Relaxed structures from a DFT study of an adlayer of hfac on Ir(100)

They can include metastable forms and reference structures, such as a clean host or a free molecule. Learned potentials proposed many of the starting structures, and made any amorphous part.

A slab (C10F12H2Ir125O4), relaxed in rev-vdW-DF2 with the first 75 atoms held:
153
Lattice="13.643 0 0 0 13.643 0 0 0 27.5" pbc="T T F"
Ir 0 0 6
Ir 2.729 0 6
Ir 5.457 0 6
Ir 8.186 0 6
Ir 10.914 0 6
Ir 0 2.729 6
Ir 2.729 2.729 6
Ir 5.457 2.729 6
Ir 8.186 2.729 6
Ir 10.914 2.729 6
Ir 0 5.457 6
Ir 2.729 5.457 6
Ir 5.457 5.457 6
Ir 8.186 5.457 6
Ir 10.914 5.457 6
Ir 0 8.186 6
Ir 2.729 8.186 6
Ir 5.457 8.186 6
Ir 8.186 8.186 6
Ir 10.914 8.186 6
Ir 0 10.914 6
Ir 2.729 10.914 6
Ir 5.457 10.914 6
Ir 8.186 10.914 6
Ir 10.914 10.914 6
Ir 1.364 1.364 7.929
Ir 4.093 1.364 7.929
Ir 6.822 1.364 7.929
Ir 9.55 1.364 7.929
Ir 12.279 1.364 7.929
Ir 1.364 4.093 7.929
Ir 4.093 4.093 7.929
Ir 6.822 4.093 7.929
Ir 9.55 4.093 7.929
Ir 12.279 4.093 7.929
Ir 1.364 6.822 7.929
Ir 4.093 6.822 7.929
Ir 6.822 6.822 7.929
Ir 9.55 6.822 7.929
Ir 12.279 6.822 7.929
Ir 1.364 9.55 7.929
Ir 4.093 9.55 7.929
Ir 6.822 9.55 7.929
Ir 9.55 9.55 7.929
Ir 12.279 9.55 7.929
Ir 1.364 12.279 7.929
Ir 4.093 12.279 7.929
Ir 6.822 12.279 7.929
Ir 9.55 12.279 7.929
Ir 12.279 12.279 7.929
Ir 0 0 9.859
Ir 2.729 0 9.859
Ir 5.457 0 9.859
Ir 8.186 0 9.859
Ir 10.914 0 9.859
Ir 0 2.729 9.859
Ir 2.729 2.729 9.859
Ir 5.457 2.729 9.859
Ir 8.186 2.729 9.859
Ir 10.914 2.729 9.859
Ir 0 5.457 9.859
Ir 2.729 5.457 9.859
Ir 5.457 5.457 9.859
Ir 8.186 5.457 9.859
Ir 10.914 5.457 9.859
Ir 0 8.186 9.859
Ir 2.729 8.186 9.859
Ir 5.457 8.186 9.859
Ir 8.186 8.186 9.859
Ir 10.914 8.186 9.859
Ir 0 10.914 9.859
Ir 2.729 10.914 9.859
Ir 5.457 10.914 9.859
Ir 8.186 10.914 9.859
Ir 10.914 10.914 9.859
Ir 1.364 1.365 11.806
Ir 4.102 1.367 11.793
Ir 6.819 1.365 11.798
Ir 9.551 1.36 11.813
Ir 12.277 1.369 11.815
Ir 1.354 4.089 11.809
Ir 4.097 4.098 11.796
Ir 6.824 4.093 11.802
Ir 9.561 4.082 11.818
Ir 12.275 4.098 11.815
Ir 1.37 6.846 11.842
Ir 4.078 6.832 11.822
Ir 6.821 6.813 11.795
Ir 9.545 6.813 11.789
Ir 12.293 6.834 11.812
Ir 4.093 9.547 11.814
Ir 6.824 9.549 11.797
Ir 1.364 9.556 11.817
Ir 9.542 9.553 11.793
Ir 12.281 9.551 11.808
Ir 1.35 12.292 11.83
Ir 4.083 12.265 11.803
Ir 6.821 12.274 11.791
Ir 9.566 12.291 11.818
Ir 12.291 12.293 11.857
Ir 2.767 0.012 13.609
Ir 5.458 0.001 13.619
Ir 2.753 2.734 13.614
Ir 5.458 2.73 13.621
Ir 8.164 2.73 13.619
Ir 2.732 5.434 13.628
Ir 0.001 5.455 13.623
Ir 5.46 5.45 13.626
Ir 8.186 5.461 13.623
Ir 10.912 5.477 13.621
Ir 5.492 8.173 13.612
Ir 8.186 8.183 13.619
Ir 10.879 8.173 13.608
Ir 5.479 10.92 13.617
Ir 8.184 10.911 13.622
Ir 10.887 10.892 13.624
Ir 8.15 13.629 13.613
Ir 0.037 -0.001 13.689
Ir 0.06 2.754 13.727
Ir 10.859 2.751 13.728
Ir 13.608 8.147 13.697
Ir 2.769 8.158 13.706
Ir 2.778 10.937 13.72
Ir 13.579 10.91 13.744
Ir 10.882 13.617 13.701
O 10.926 0.544 15.62
O 0.031 0.555 15.618
C 12.291 2.592 15.619
O 0.01 8.678 15.623
O 2.727 8.754 15.619
C 1.312 10.769 15.62
C 10.987 1.894 15.676
C 13.6 1.904 15.679
C 0.034 10.028 15.689
C 2.639 10.104 15.669
H 12.288 3.581 16.079
H 1.285 11.758 16.085
F 2.171 2.022 16.586
F 8.772 2.006 16.584
F 11.451 10.048 16.572
F 4.848 10.265 16.586
C 0.9 2.446 16.769
C 10.041 2.431 16.767
F 0.912 3.797 16.817
F 10.027 3.783 16.816
C 12.703 10.522 16.776
C 3.569 10.665 16.763
F 12.638 11.864 16.841
F 3.555 12.017 16.804
F 0.493 1.995 17.978
F 10.45 1.982 17.975
F 13.117 10.065 17.982
F 3.166 10.213 17.972

A slab (C15F18H3Ir125O6), relaxed in rev-vdW-DF2 with the first 75 atoms held:
167
Lattice="13.643 0 0 0 13.643 0 0 0 27.5" pbc="T T F"
Ir 0 0 6
Ir 2.729 0 6
Ir 5.457 0 6
Ir 8.186 0 6
Ir 10.914 0 6
Ir 0 2.729 6
Ir 2.729 2.729 6
Ir 5.457 2.729 6
Ir 8.186 2.729 6
Ir 10.914 2.729 6
Ir 0 5.457 6
Ir 2.729 5.457 6
Ir 5.457 5.457 6
Ir 8.186 5.457 6
Ir 10.914 5.457 6
Ir 0 8.186 6
Ir 2.729 8.186 6
Ir 5.457 8.186 6
Ir 8.186 8.186 6
Ir 10.914 8.186 6
Ir 0 10.914 6
Ir 2.729 10.914 6
Ir 5.457 10.914 6
Ir 8.186 10.914 6
Ir 10.914 10.914 6
Ir 1.364 1.364 7.929
Ir 4.093 1.364 7.929
Ir 6.822 1.364 7.929
Ir 9.55 1.364 7.929
Ir 12.279 1.364 7.929
Ir 1.364 4.093 7.929
Ir 4.093 4.093 7.929
Ir 6.822 4.093 7.929
Ir 9.55 4.093 7.929
Ir 12.279 4.093 7.929
Ir 1.364 6.822 7.929
Ir 4.093 6.822 7.929
Ir 6.822 6.822 7.929
Ir 9.55 6.822 7.929
Ir 12.279 6.822 7.929
Ir 1.364 9.55 7.929
Ir 4.093 9.55 7.929
Ir 6.822 9.55 7.929
Ir 9.55 9.55 7.929
Ir 12.279 9.55 7.929
Ir 1.364 12.279 7.929
Ir 4.093 12.279 7.929
Ir 6.822 12.279 7.929
Ir 9.55 12.279 7.929
Ir 12.279 12.279 7.929
Ir 0 0 9.859
Ir 2.729 0 9.859
Ir 5.457 0 9.859
Ir 8.186 0 9.859
Ir 10.914 0 9.859
Ir 0 2.729 9.859
Ir 2.729 2.729 9.859
Ir 5.457 2.729 9.859
Ir 8.186 2.729 9.859
Ir 10.914 2.729 9.859
Ir 0 5.457 9.859
Ir 2.729 5.457 9.859
Ir 5.457 5.457 9.859
Ir 8.186 5.457 9.859
Ir 10.914 5.457 9.859
Ir 0 8.186 9.859
Ir 2.729 8.186 9.859
Ir 5.457 8.186 9.859
Ir 8.186 8.186 9.859
Ir 10.914 8.186 9.859
Ir 0 10.914 9.859
Ir 2.729 10.914 9.859
Ir 5.457 10.914 9.859
Ir 8.186 10.914 9.859
Ir 10.914 10.914 9.859
Ir 1.362 1.364 11.795
Ir 4.087 1.364 11.798
Ir 12.241 1.364 11.83
Ir 1.379 4.085 11.805
Ir 4.091 4.095 11.803
Ir 6.812 4.074 11.818
Ir 9.549 4.095 11.811
Ir 12.279 4.091 11.799
Ir 1.365 6.825 11.795
Ir 4.09 6.829 11.793
Ir 6.835 6.818 11.793
Ir 9.552 6.826 11.807
Ir 12.274 6.815 11.806
Ir 1.365 9.547 11.795
Ir 4.09 9.543 11.793
Ir 9.552 9.546 11.807
Ir 6.835 9.554 11.793
Ir 12.274 9.557 11.806
Ir 1.379 12.286 11.805
Ir 4.091 12.276 11.803
Ir 6.812 12.297 11.818
Ir 9.549 12.277 11.811
Ir 12.278 12.28 11.799
Ir 6.833 1.364 11.87
Ir 9.544 1.364 11.889
Ir 0.01 0.004 13.605
Ir 0.011 2.724 13.605
Ir 0.022 5.461 13.612
Ir 2.726 5.483 13.615
Ir 5.449 5.495 13.604
Ir 0.005 8.186 13.623
Ir 2.728 8.186 13.623
Ir 5.459 8.186 13.616
Ir 8.178 8.186 13.612
Ir 10.926 8.186 13.612
Ir 0.022 10.911 13.612
Ir 2.726 10.889 13.615
Ir 5.449 10.877 13.604
Ir 10.951 0 13.704
Ir 8.168 2.741 13.716
Ir 10.951 2.728 13.704
Ir 2.698 2.787 13.725
Ir 5.444 2.758 13.676
Ir 8.135 5.491 13.713
Ir 10.981 5.489 13.721
Ir 8.135 10.88 13.713
Ir 10.981 10.882 13.721
Ir 2.698 13.585 13.725
Ir 5.444 13.613 13.676
Ir 8.168 13.631 13.716
O 4.903 0.014 15.596
C 2.854 1.366 15.603
O 4.905 2.714 15.595
O 8.184 3.348 15.632
O 10.951 3.307 15.628
C 9.596 5.362 15.589
C 9.595 11.011 15.59
O 8.184 13.026 15.632
O 10.951 13.065 15.629
C 3.555 0.065 15.672
C 3.558 2.665 15.672
C 8.275 4.694 15.677
C 10.888 4.653 15.68
C 8.275 11.679 15.677
C 10.888 11.719 15.68
H 9.61 6.358 16.034
H 9.608 10.015 16.035
H 1.867 1.366 16.066
F 3.31 4.899 16.529
F 3.305 11.476 16.532
F 13.103 4.834 16.569
F 6.082 5.014 16.604
F 6.081 11.36 16.603
F 13.102 11.534 16.569
C 3.038 3.597 16.783
C 11.824 5.216 16.765
C 7.385 5.295 16.785
F 11.798 6.57 16.815
F 11.794 9.802 16.817
C 7.384 11.08 16.785
C 11.822 11.155 16.765
C 3.034 12.778 16.784
F 7.507 6.645 16.855
F 7.506 9.729 16.857
F 1.704 3.482 16.956
F 1.699 12.894 16.954
F 3.637 3.276 17.949
F 7.758 4.787 17.98
F 11.439 4.753 17.974
F 7.756 11.588 17.98
F 11.439 11.621 17.974
F 3.631 13.1 17.95

A slab (C15F18H3Ir125O6), relaxed in rev-vdW-DF2 with the first 75 atoms held:
167
Lattice="13.643 0 0 0 13.643 0 0 0 27.5" pbc="T T F"
Ir 0 0 6
Ir 2.729 0 6
Ir 5.457 0 6
Ir 8.186 0 6
Ir 10.914 0 6
Ir 0 2.729 6
Ir 2.729 2.729 6
Ir 5.457 2.729 6
Ir 8.186 2.729 6
Ir 10.914 2.729 6
Ir 0 5.457 6
Ir 2.729 5.457 6
Ir 5.457 5.457 6
Ir 8.186 5.457 6
Ir 10.914 5.457 6
Ir 0 8.186 6
Ir 2.729 8.186 6
Ir 5.457 8.186 6
Ir 8.186 8.186 6
Ir 10.914 8.186 6
Ir 0 10.914 6
Ir 2.729 10.914 6
Ir 5.457 10.914 6
Ir 8.186 10.914 6
Ir 10.914 10.914 6
Ir 1.364 1.364 7.929
Ir 4.093 1.364 7.929
Ir 6.822 1.364 7.929
Ir 9.55 1.364 7.929
Ir 12.279 1.364 7.929
Ir 1.364 4.093 7.929
Ir 4.093 4.093 7.929
Ir 6.822 4.093 7.929
Ir 9.55 4.093 7.929
Ir 12.279 4.093 7.929
Ir 1.364 6.822 7.929
Ir 4.093 6.822 7.929
Ir 6.822 6.822 7.929
Ir 9.55 6.822 7.929
Ir 12.279 6.822 7.929
Ir 1.364 9.55 7.929
Ir 4.093 9.55 7.929
Ir 6.822 9.55 7.929
Ir 9.55 9.55 7.929
Ir 12.279 9.55 7.929
Ir 1.364 12.279 7.929
Ir 4.093 12.279 7.929
Ir 6.822 12.279 7.929
Ir 9.55 12.279 7.929
Ir 12.279 12.279 7.929
Ir 0 0 9.859
Ir 2.729 0 9.859
Ir 5.457 0 9.859
Ir 8.186 0 9.859
Ir 10.914 0 9.859
Ir 0 2.729 9.859
Ir 2.729 2.729 9.859
Ir 5.457 2.729 9.859
Ir 8.186 2.729 9.859
Ir 10.914 2.729 9.859
Ir 0 5.457 9.859
Ir 2.729 5.457 9.859
Ir 5.457 5.457 9.859
Ir 8.186 5.457 9.859
Ir 10.914 5.457 9.859
Ir 0 8.186 9.859
Ir 2.729 8.186 9.859
Ir 5.457 8.186 9.859
Ir 8.186 8.186 9.859
Ir 10.914 8.186 9.859
Ir 0 10.914 9.859
Ir 2.729 10.914 9.859
Ir 5.457 10.914 9.859
Ir 8.186 10.914 9.859
Ir 10.914 10.914 9.859
Ir 1.368 1.36 11.805
Ir 4.095 1.364 11.791
Ir 6.816 1.359 11.786
Ir 9.556 1.36 11.792
Ir 12.283 1.375 11.812
Ir 1.356 4.083 11.801
Ir 4.103 4.104 11.808
Ir 6.824 4.092 11.803
Ir 9.549 4.102 11.82
Ir 12.278 4.101 11.804
Ir 1.349 6.832 11.805
Ir 4.09 6.815 11.805
Ir 6.814 6.812 11.807
Ir 9.538 6.828 11.849
Ir 12.273 6.853 11.833
Ir 4.106 9.537 11.805
Ir 6.818 9.547 11.803
Ir 9.54 9.535 11.822
Ir 1.362 9.553 11.802
Ir 12.277 9.562 11.811
Ir 1.338 12.281 11.83
Ir 4.091 12.271 11.785
Ir 6.821 12.275 11.784
Ir 9.586 12.283 11.819
Ir 12.28 12.309 11.851
Ir 2.75 2.733 13.613
Ir 5.455 2.702 13.61
Ir 8.176 2.693 13.601
Ir 0.004 5.459 13.618
Ir 2.705 5.454 13.616
Ir 10.933 5.456 13.627
Ir 2.737 8.177 13.606
Ir 2.751 10.912 13.616
Ir 5.454 10.935 13.614
Ir 8.174 10.946 13.609
Ir 2.769 13.634 13.612
Ir 5.457 13.637 13.615
Ir 8.154 13.634 13.605
Ir 0.041 0.005 13.686
Ir 10.88 0.007 13.686
Ir 0.06 2.759 13.721
Ir 10.862 2.759 13.72
Ir 5.427 5.388 13.725
Ir 8.215 5.412 13.698
Ir 0.036 8.15 13.696
Ir 5.43 8.232 13.722
Ir 8.169 8.203 13.675
Ir 10.895 8.161 13.708
Ir 0.068 10.915 13.734
Ir 10.861 10.919 13.73
O 0.003 0.564 15.614
O 10.933 0.57 15.607
C 12.295 2.616 15.615
O 7.634 5.403 15.617
C 5.584 6.765 15.605
O 7.628 8.121 15.593
O 0.001 8.703 15.621
O 10.926 8.74 15.625
C 12.312 10.777 15.593
C 10.99 1.92 15.67
C 13.594 1.914 15.673
C 6.286 5.465 15.672
C 6.28 8.069 15.67
C 10.998 10.088 15.684
C 13.601 10.051 15.68
H 12.295 3.606 16.075
H 4.596 6.764 16.068
H 12.328 11.77 16.052
F 2.179 2.025 16.549
F 6.125 3.237 16.547
F 6.034 10.297 16.543
F 8.777 2.019 16.572
F 2.167 10.146 16.583
F 8.794 10.391 16.586
C 0.91 2.447 16.754
C 10.043 2.448 16.763
F 0.923 3.798 16.809
F 10.028 3.797 16.821
F 4.383 4.532 16.811
C 5.735 4.514 16.753
C 5.766 8.994 16.79
C 0.899 10.567 16.783
C 10.1 10.633 16.816
F 0.914 11.911 16.867
F 4.434 8.874 16.97
F 10.246 11.963 16.985
F 0.521 1.988 17.964
F 10.453 1.987 17.967
F 6.205 4.894 17.962
F 6.372 8.667 17.951
F 10.436 10.025 17.974
F 0.49 10.079 17.977

A slab (C15F18H3Ir125O6), relaxed in rev-vdW-DF2 with the first 75 atoms held:
167
Lattice="13.643 0 0 0 13.643 0 0 0 27.5" pbc="T T F"
Ir 0 0 6
Ir 2.729 0 6
Ir 5.457 0 6
Ir 8.186 0 6
Ir 10.914 0 6
Ir 0 2.729 6
Ir 2.729 2.729 6
Ir 5.457 2.729 6
Ir 8.186 2.729 6
Ir 10.914 2.729 6
Ir 0 5.457 6
Ir 2.729 5.457 6
Ir 5.457 5.457 6
Ir 8.186 5.457 6
Ir 10.914 5.457 6
Ir 0 8.186 6
Ir 2.729 8.186 6
Ir 5.457 8.186 6
Ir 8.186 8.186 6
Ir 10.914 8.186 6
Ir 0 10.914 6
Ir 2.729 10.914 6
Ir 5.457 10.914 6
Ir 8.186 10.914 6
Ir 10.914 10.914 6
Ir 1.364 1.364 7.929
Ir 4.093 1.364 7.929
Ir 6.822 1.364 7.929
Ir 9.55 1.364 7.929
Ir 12.279 1.364 7.929
Ir 1.364 4.093 7.929
Ir 4.093 4.093 7.929
Ir 6.822 4.093 7.929
Ir 9.55 4.093 7.929
Ir 12.279 4.093 7.929
Ir 1.364 6.822 7.929
Ir 4.093 6.822 7.929
Ir 6.822 6.822 7.929
Ir 9.55 6.822 7.929
Ir 12.279 6.822 7.929
Ir 1.364 9.55 7.929
Ir 4.093 9.55 7.929
Ir 6.822 9.55 7.929
Ir 9.55 9.55 7.929
Ir 12.279 9.55 7.929
Ir 1.364 12.279 7.929
Ir 4.093 12.279 7.929
Ir 6.822 12.279 7.929
Ir 9.55 12.279 7.929
Ir 12.279 12.279 7.929
Ir 0 0 9.859
Ir 2.729 0 9.859
Ir 5.457 0 9.859
Ir 8.186 0 9.859
Ir 10.914 0 9.859
Ir 0 2.729 9.859
Ir 2.729 2.729 9.859
Ir 5.457 2.729 9.859
Ir 8.186 2.729 9.859
Ir 10.914 2.729 9.859
Ir 0 5.457 9.859
Ir 2.729 5.457 9.859
Ir 5.457 5.457 9.859
Ir 8.186 5.457 9.859
Ir 10.914 5.457 9.859
Ir 0 8.186 9.859
Ir 2.729 8.186 9.859
Ir 5.457 8.186 9.859
Ir 8.186 8.186 9.859
Ir 10.914 8.186 9.859
Ir 0 10.914 9.859
Ir 2.729 10.914 9.859
Ir 5.457 10.914 9.859
Ir 8.186 10.914 9.859
Ir 10.914 10.914 9.859
Ir 1.358 1.36 11.787
Ir 4.098 1.36 11.791
Ir 6.826 1.37 11.816
Ir 9.553 1.36 11.805
Ir 12.284 1.363 11.789
Ir 1.369 4.096 11.805
Ir 4.096 4.107 11.831
Ir 6.818 4.088 11.805
Ir 9.541 4.071 11.799
Ir 12.289 4.107 11.808
Ir 1.361 6.818 11.816
Ir 6.799 6.81 11.789
Ir 9.559 6.817 11.786
Ir 12.268 6.834 11.833
Ir 1.365 9.54 11.806
Ir 4.087 9.527 11.81
Ir 12.302 9.533 11.818
Ir 6.825 9.57 11.793
Ir 9.556 9.56 11.794
Ir 1.358 12.283 11.775
Ir 4.129 12.287 11.808
Ir 6.824 12.307 11.849
Ir 9.52 12.272 11.836
Ir 12.265 12.257 11.8
Ir 4.075 6.833 11.855
Ir 10.953 0.005 13.609
Ir -0.001 2.707 13.612
Ir 2.72 2.697 13.602
Ir 10.937 2.731 13.611
Ir 10.89 5.443 13.617
Ir 5.484 5.474 13.634
Ir 8.187 5.452 13.604
Ir 8.198 8.116 13.589
Ir 0.02 10.938 13.611
Ir 2.723 10.945 13.595
Ir 0.001 13.64 13.617
Ir 2.695 13.634 13.603
Ir 8.243 2.75 13.725
Ir 5.403 2.758 13.728
Ir 2.764 5.423 13.703
Ir 13.619 5.399 13.722
Ir 10.889 8.121 13.675
Ir 2.755 8.213 13.697
Ir 5.548 8.229 13.723
Ir 13.64 8.239 13.741
Ir 5.332 10.9 13.665
Ir 10.956 10.965 13.67
Ir 5.423 13.638 13.692
Ir 8.218 13.635 13.695
Ir 8.3 10.935 13.819
O 10.475 9.547 15.203
O 6.651 10.563 15.185
C 6.702 9.18 15.488
C 9.143 9.936 15.503
O 8.194 0.55 15.623
O 5.454 0.554 15.613
C 6.829 2.596 15.618
O 2.17 5.435 15.617
C 0.145 6.834 15.619
O 2.213 8.164 15.618
C 8.153 8.772 15.568
C 5.521 1.904 15.675
C 8.133 1.898 15.678
C 0.82 5.513 15.668
C 0.866 8.122 15.692
H 6.83 3.585 16.081
H 12.801 6.847 16.085
H 8.393 7.97 16.281
F 3.304 2.034 16.566
F 10.355 2.02 16.567
F 0.643 3.293 16.558
F 0.78 10.342 16.588
C 5.872 8.858 16.746
F 4.647 9.408 16.701
F 10.279 11.71 16.674
C 4.575 2.447 16.763
C 9.086 2.441 16.761
F 4.575 3.797 16.814
F 9.097 3.795 16.805
C 0.261 4.574 16.756
F 12.551 4.601 16.81
C 0.365 9.073 16.796
C 9.294 10.791 16.797
F 5.745 7.516 16.886
F 12.663 9.081 16.894
F 8.173 11.439 17.143
F 9.633 9.965 17.821
F 6.487 9.32 17.86
F 4.97 1.988 17.971
F 8.689 1.995 17.973
F 0.729 4.956 17.964
F 0.866 8.671 17.987

A slab (C20F24H4Ir125O8), relaxed in rev-vdW-DF2 with the first 75 atoms held:
181
Lattice="13.643 0 0 0 13.643 0 0 0 27.5" pbc="T T F"
Ir 0 0 6
Ir 2.729 0 6
Ir 5.457 0 6
Ir 8.186 0 6
Ir 10.914 0 6
Ir 0 2.729 6
Ir 2.729 2.729 6
Ir 5.457 2.729 6
Ir 8.186 2.729 6
Ir 10.914 2.729 6
Ir 0 5.457 6
Ir 2.729 5.457 6
Ir 5.457 5.457 6
Ir 8.186 5.457 6
Ir 10.914 5.457 6
Ir 0 8.186 6
Ir 2.729 8.186 6
Ir 5.457 8.186 6
Ir 8.186 8.186 6
Ir 10.914 8.186 6
Ir 0 10.914 6
Ir 2.729 10.914 6
Ir 5.457 10.914 6
Ir 8.186 10.914 6
Ir 10.914 10.914 6
Ir 1.364 1.364 7.929
Ir 4.093 1.364 7.929
Ir 6.822 1.364 7.929
Ir 9.55 1.364 7.929
Ir 12.279 1.364 7.929
Ir 1.364 4.093 7.929
Ir 4.093 4.093 7.929
Ir 6.822 4.093 7.929
Ir 9.55 4.093 7.929
Ir 12.279 4.093 7.929
Ir 1.364 6.822 7.929
Ir 4.093 6.822 7.929
Ir 6.822 6.822 7.929
Ir 9.55 6.822 7.929
Ir 12.279 6.822 7.929
Ir 1.364 9.55 7.929
Ir 4.093 9.55 7.929
Ir 6.822 9.55 7.929
Ir 9.55 9.55 7.929
Ir 12.279 9.55 7.929
Ir 1.364 12.279 7.929
Ir 4.093 12.279 7.929
Ir 6.822 12.279 7.929
Ir 9.55 12.279 7.929
Ir 12.279 12.279 7.929
Ir 0 0 9.859
Ir 2.729 0 9.859
Ir 5.457 0 9.859
Ir 8.186 0 9.859
Ir 10.914 0 9.859
Ir 0 2.729 9.859
Ir 2.729 2.729 9.859
Ir 5.457 2.729 9.859
Ir 8.186 2.729 9.859
Ir 10.914 2.729 9.859
Ir 0 5.457 9.859
Ir 2.729 5.457 9.859
Ir 5.457 5.457 9.859
Ir 8.186 5.457 9.859
Ir 10.914 5.457 9.859
Ir 0 8.186 9.859
Ir 2.729 8.186 9.859
Ir 5.457 8.186 9.859
Ir 8.186 8.186 9.859
Ir 10.914 8.186 9.859
Ir 0 10.914 9.859
Ir 2.729 10.914 9.859
Ir 5.457 10.914 9.859
Ir 8.186 10.914 9.859
Ir 10.914 10.914 9.859
Ir 6.867 1.333 11.82
Ir 9.549 1.344 11.832
Ir 1.35 1.381 11.808
Ir 4.083 1.362 11.78
Ir 12.25 1.374 11.82
Ir 1.395 4.078 11.811
Ir 4.095 4.103 11.793
Ir 6.835 4.108 11.785
Ir 9.561 4.082 11.786
Ir 12.281 4.09 11.783
Ir 1.368 6.796 11.843
Ir 4.081 6.843 11.814
Ir 6.817 6.796 11.834
Ir 9.531 6.839 11.791
Ir 12.304 6.837 11.798
Ir 1.364 9.542 11.806
Ir 6.823 9.54 11.797
Ir 4.094 9.551 11.807
Ir 9.539 9.55 11.79
Ir 12.279 9.568 11.811
Ir 1.371 12.26 11.832
Ir 4.086 12.275 11.81
Ir 6.807 12.301 11.804
Ir 9.563 12.295 11.798
Ir 12.303 12.254 11.815
Ir 0.016 0.006 13.602
Ir 5.505 2.74 13.574
Ir 10.929 5.523 13.579
Ir 5.489 8.191 13.619
Ir 8.188 8.182 13.628
Ir 10.9 8.203 13.599
Ir 5.483 10.928 13.611
Ir 10.935 0.03 13.686
Ir 5.38 0.089 13.734
Ir 0.029 2.663 13.664
Ir 8.098 2.748 13.654
Ir 5.525 5.446 13.681
Ir 8.262 5.422 13.715
Ir 2.687 5.48 13.662
Ir 13.621 5.489 13.658
Ir 2.805 8.185 13.738
Ir 13.599 8.174 13.709
Ir 2.758 10.934 13.68
Ir 8.179 10.903 13.652
Ir 10.86 10.916 13.668
Ir 13.612 10.939 13.716
Ir 2.719 13.543 13.663
Ir 8.18 13.628 13.708
Ir 11.031 2.724 13.821
Ir 2.71 2.848 13.806
O 3.047 1.206 15.18
O 9.373 3.109 15.204
O 13.213 4.088 15.208
O 4.1 5.015 15.211
C 4.435 1.234 15.488
C 3.706 3.684 15.502
C 11.877 3.718 15.511
C 9.442 4.498 15.486
C 4.858 2.681 15.559
C 10.896 4.889 15.561
C 1.468 8.331 15.602
O 13.628 10.308 15.641
O 2.752 10.427 15.617
C 8.681 11.627 15.582
O 8.421 12.974 15.584
C 0.119 8.959 15.667
C 2.731 9.081 15.69
C 10.2 11.248 15.683
O 11.221 13.417 15.732
H 1.51 7.34 16.057
H 10.29 10.308 16.234
H 5.668 2.909 16.265
H 11.146 5.699 16.26
C 10.987 12.317 16.285
F 4.976 8.963 16.522
F 11.581 8.555 16.624
F 12.976 1.945 16.715
F 7.352 4.44 16.683
F 1.976 4.87 16.697
C 8.632 4.875 16.739
C 7.899 10.969 16.74
F 6.578 11.205 16.652
F 4.25 12.806 16.683
C 4.719 0.422 16.764
C 12.02 2.892 16.822
C 2.848 3.835 16.795
C 12.909 8.329 16.787
C 3.703 8.586 16.778
F 8.088 9.626 16.779
F 8.616 6.221 16.886
F 13.072 6.983 16.859
F 3.689 7.245 16.912
F 6.051 0.386 16.988
F 2.136 2.743 17.103
F 10.882 2.287 17.198
C 11.542 12.233 17.73
F 12.855 12.518 17.738
F 4.143 1.001 17.843
F 12.389 3.736 17.82
F 3.678 4.105 17.834
F 9.181 4.352 17.857
F 8.327 11.471 17.926
F 13.267 8.845 17.979
F 3.349 9.127 17.964
F 11.361 11.01 18.258
F 10.9 13.132 18.502
